Calculations on the (001) surface of gamma-LiFeO2 (space group I41/amd) (4.1 Å film) with rigid-ion Morse (force field) yield a γ_surf of 2.2 J m-2.